Computed values

Calculations on Mo incorporated on the Mg sublattice (Mo<sub>Mg</sub>) (11-fold site) in Mg9 Si5 (P6<sub>3</sub>/m) (1 in 18) with DFT-HSE06 yield a substitution energy of 1.8 eV.
With DFT-PBEsol, we obtain for a neutral Cu-site vacancy (V<sub>Cu</sub>) in Cu2 Li2 S4 Ti1 (I-42m) (36-atom cell) (remark: doubtful) a M<sub>tot</sub> per cell of 0.333 μB and a maximum local spin moment of 0.046 μB.
Calculations on Al1 Co3 Hf3 In2 Ir3 (Imm2) with SevenNet-0 (machine-learned potential) yield a shear modulus (VRH average) of 25.57 GPa, a modulus of elasticity (Hill average) of 73.22 GPa, a highest Gamma-point phonon wavenumber of the calculated cell of 272.6 cm⁻¹, an energy relative to the composition-weighted average of HfIrCoAl and HfIrCoIn in their F-43m forms of -5.430 meV per atom, a Poisson's ratio (Voigt–Reuss–Hill average) of 0.432 and a longitudinal wave velocity of the polycrystalline aggregate of 3.993 km s⁻¹.
With r2SCAN+rVV10+SOC, we obtain for the ordered Ge<sub>0.8</sub>Si<sub>0.2</sub>(101) surface (I4<sub>1</sub>/amd) (11.8 Å film, hydrogen-capped) a conduction band minimum below the vacuum level of 3.4 eV.
With PBEsol+DMFT, we obtain for the Al3 Ru4 W1(100) surface (I4/mmm) (8.5 Å film) a calculated band-gap energy of 0.0 eV.
Calculations on the Mo1 Nb1 Pt4(110) surface (Pmmm) (4.5 Å film) with DFT-r2SCAN yield a work function φ of 4.9 eV.
Calculations on Co1 Ge1 Nb1 (Pnma) with SevenNet-l3i5 (machine-learned potential) yield a formation energy per atom of -0.5 eV per atom.
Calculations on Cd2 P4 Sr3 (C2/m) with DFT-PBEsol (remark: without LO-TO splitting) yield a highest Γ-point phonon frequency of 397 cm⁻¹.
Calculations on HfZr2Se3S3 (Cm) with r2SCAN+D3(BJ) yield an average distance from S to its 3 nearest neighbors of 2.558 Å.
When Cr1 Cu1 O2 (R-3m) is measured, the band gap is 3.2 eV. Calculations on Cr1 Cu1 O2 (Cmcm) with vdW-DF2 yield a calculated widest gap in the density of states around E<sub>F</sub> of 1.288 eV and a calculated HOMO-LUMO energy gap ΔE<sub>HL</sub> of 1.288 eV.
With DFT-PBEsol, we obtain for the (11-20) surface of FeCo6Pd (P3m1) (3.8 Å film) a surface energy per unit area of 2.6 J/m².
With DFT-r2SCAN, we obtain for a neutral Al-site vacancy (V<sub>Al</sub>) (site 1 of 2) in Al2 As6 Ga1 In3 (Cm) (36-atom cell) a mean outward relaxation of the nearest neighbours around the defect of -0.067 Å and a maximum host-atom displacement of 0.165 Å.
With DFT-PBEsol, we obtain for Ge incorporated on the P sublattice (Ge<sub>P</sub>) (next to 1 B) in B1 Ga1 P1 Sb1 (Cm) (1 in 6) a substitution energy of 1.0 eV.
Calculations on Cu2Ga2TeS3 (C2) with DFT (LDA) (remark: doubtful: it includes the strain energy of another functional's geometry) yield an energy relative to the composition-weighted average of CuGaTe<sub>2</sub> and CuGaS<sub>2</sub> in their I-42d forms of 36.80 meV per atom.
Calculations on the (11-20) surface of BaAgZn2 (R-3m) (6.7 Å film) with optB88-vdW yield a work function φ of 3.2 eV.
With r2SCAN+SOC, we obtain for In substituting for Sn in Rh7Sn (Fm-3m) (1 in 4) (remark: doubtful) a substitution energy of 0.2 eV.